First-principles data

Formula & Symmetry & Method & Net moment [μB per atom] \\
\hline
lithium ruthenium boride Li$_2$Ru$_2$B$_3$ & I4/mmm, no. 139 & DFT (r2SCAN) & 0.00 \\